[r2SCAN+rVV10] Ba6Ag2Zn [Fmmm]: absorption of a small sphere in water (400 to 700 nm) = 38 μm²/μm³, absorption of a small sphere in water (700 to 1350 nm) = 7.5 μm²/μm³